Computed values

[rVV10] SrPtCl6 [R-3m]: enthalpy of formation = -1.39 eV/atom
[OFR2] Cd3PtAu2 [P4/mmm]: enthalpy of formation = -0.23 eV/atom
[r²SCAN] Ac2CrAlO6 [P4/mmm] (remark: not the ground state): enthalpy of formation = -3.38 eV/atom
[vdW-DF2] AgBiSiSe4 [P1] (remark: doubtful: it includes the strain energy of another functional's geometry): enthalpy of formation = -0.18 eV/atom
[GGA-PBEsol] Sr2Pt4Si3 [I-4m2]: enthalpy of formation = -0.86 eV/atom
[SevenNet-0 (machine-learned potential)] Ti3Pt3GeSi2 [Imm2]: enthalpy of formation = -0.95 eV/atom
[revTPSS] Zr2NbGe2 [P4/mbm] (remark: doubtful: it includes the strain energy of another functional's geometry): enthalpy of formation = -0.90 eV/atom
[GGA-PBEsol] Hf2CN4 [P-3m1]: enthalpy of formation = -1.26 eV/atom
[SG4] PbCuSbTe3 [P21/m]: enthalpy of formation = -0.15 eV/atom
[MACE-MPA-0 (machine-learned potential)] Cu2CdSnSeTe3 [Cm]: enthalpy of formation = -0.28 eV/atom
[MACE-MPA-0 (machine-learned potential)] ordered In0.25Ga0.25Al0.5Sb [P222]: enthalpy of formation = 0.04 eV/atom
[RPA@PBEsol] VFeCoGe [P4mm] (remark: doubtful: it includes the strain energy of another functional's geometry): enthalpy of formation = -0.11 eV/atom
[LAK] Ba2TcSe4 [I4/mmm] (remark: doubtful: it includes the strain energy of another functional's geometry): enthalpy of formation = -1.27 eV/atom
[PET-MAD-S 1.6 (machine-learned potential)] Rb2NbCl6 [Fm-3m]: enthalpy of formation = -1.91 eV/atom [measured: formation enthalpy -1619 kJ/mol]
[r²SCAN+rVV10] MnFe2Pt2Co5 [P4mm] (remark: doubtful: it includes the strain energy of another functional's geometry): enthalpy of formation = -0.15 eV/atom
[r²SCAN] Pd2Ni3In3 [P-62m]: enthalpy of formation = -0.16 eV/atom
[r²SCAN+D3(BJ)] ordered InGaTe1.5Se1.5 [Cm]: enthalpy of formation = -0.50 eV/atom
[WC] LuAlTa2O8 [P2] (remark: doubtful: it includes the strain energy of another functional's geometry): enthalpy of formation = -3.08 eV/atom
[GGA-PBEsol] CuZr [Cm]: enthalpy of formation = -0.14 eV/atom
[r²SCAN] Mg4La4BiSb3O2 [Amm2]: enthalpy of formation = -1.49 eV/atom
[r²SCAN+rVV10] Nb4PbC2 [R-3m]: enthalpy of formation = -0.45 eV/atom
[PET-MAD-S 1.6 (machine-learned potential)] PdS2Cl6 [P-1] (remark: doubtful: it includes the strain energy of another functional's geometry): enthalpy of formation = -0.42 eV/atom
[r²SCAN] KAgPtF6 [P312]: enthalpy of formation = -1.88 eV/atom
[DFT-LDA] Ga3SbSe2Te4 [Pm] (remark: doubtful: it includes the strain energy of another functional's geometry): enthalpy of formation = -0.22 eV/atom
[GGA-PBEsol] Ta4MnRu [Pmmn]: enthalpy of formation = -0.21 eV/atom
[PET-OMat-S (machine-learned potential)] SrCoRh4P2 [Immm]: enthalpy of formation = -0.65 eV/atom
[PBEsol+D3(BJ)] NOF [P212121] (remark: doubtful: it includes the strain energy of another functional's geometry): enthalpy of formation = -0.54 eV/atom
[DFT-LDA] NpAu2Ge2 [I4/mmm] (remark: not the ground state): enthalpy of formation = 0.00 eV/atom
[HSE] SrCa2Sc4O9 [R32] (remark: doubtful: it includes the strain energy of another functional's geometry): enthalpy of formation = -3.43 eV/atom
[HSE] MoRh [Pmma]: enthalpy of formation = -0.23 eV/atom
[PET-OMat-S (machine-learned potential)] In4Al3N2P5 [R3m]: enthalpy of formation = -0.24 eV/atom
[r²SCAN] ZrPt3Ge2Si2 [Pm]: enthalpy of formation = -0.56 eV/atom